Computed values

r²SCAN gives TcRbCsF6 in P-31c an E(VB) − E(VB−1) in the spin channel of the valence-band maximum of 0.00 eV and a magnitude of the VBM offset between spin channels of 2.76 eV.
r²SCAN shifted to the HSE06 gap gives CaH$_{2}$Br$_{2}$ in P$\bar{1}$, no. 2 a direct-transition absorption onset at α = 1 × 10⁴ cm⁻¹ of 6.29 eV, a theoretical onset energy in excess of the band gap E$_{g}$ of 0.18 eV, a direct-transition absorption onset at α = 10 × 10⁴ cm⁻¹ of 6.54 eV, a 589 nm absorption coefficient due to k-conserving transitions of 0.00 per μm and a theoretical maximum power conversion efficiency of a 0.5 μm thick solar cell from direct absorption of 0.0 %.
r²SCAN gives YNi$_{4}$Sb$_{2}$ in P4$_{2}$/mnm, no. 136 an interband contribution to ε$_{2}$ at 0.5 eV of 76, an interband contribution to ε$_{2}$ at 0.75 eV of 47, an interband contribution to ε$_{2}$ at 1 eV of 28, an interband contribution to ε$_{2}$ at 1.25 eV of 22, an interband contribution to ε$_{2}$ at 1.5 eV of 18 and an interband contribution to ε$_{2}$ at 2 eV of 15.
r²SCAN+rVV10 gives Ag$_{3}$NpI$_{2}$Br$_{6}$ in C2/m, no. 12 a closest Np–Br contact distance of 2.77 angstrom and a closest Ag–I contact distance of 2.80 angstrom.
r²SCAN gives LaY$_{3}$Mn$_{4}$Si$_{4}$ in P4mm, no. 99 (remark: metallic, and in good metals electrons carry most of the heat) a bulk modulus divided by modulus of rigidity of 1.35, a speed of longitudinal sound waves of 5.55 km s⁻¹, a S-wave velocity V$_{S}$ of 3.39 km s⁻¹, an average acoustic velocity of 3.74 km s⁻¹, a characteristic Debye temperature Θ of 410 K and a κ$_{ph}$,min of 0.93 W/(m·K).
r²SCAN predicts that K$_{2}$LuIO$_{6}$ in Fm$\bar{3}$m, no. 225 has a mean net atomic charge of K from Bader analysis of 0.84 e, a mean net atomic charge of Lu from Bader analysis of 2.26 e, a mean net atomic charge of I from Bader analysis of 3.73 e and a mean net atomic charge of O from Bader analysis of -1.28 e.
r²SCAN predicts that Ba$_{2}$CaO$_{2}$Cl$_{2}$ in I4/mmm, no. 139 has a barium 5p occupation number per atom of 6.0, a centroid of the occupied Ba 5p PDOS (E$_{VBM}$ = 0) of -11.79 eV, an oxygen 2p occupation number per atom of 5.4, a centroid of the occupied O 2p PDOS (E$_{VBM}$ = 0) of -1.05 eV, a chlorine 3p occupation number per atom of 5.8 and a centroid of the occupied Cl 3p PDOS (E$_{VBM}$ = 0) of -3.31 eV.
r²SCAN+rVV10 gives TiSeS in P2$_{1}$/m, no. 11 a cell volume per atom of 20.8 Å^3/atom.